The (11-20) surface of Hf2PdP2 in P63/mmc (7.8 Å film) was studied in DFT-r2SCAN, where its work function equals 4.32 eV.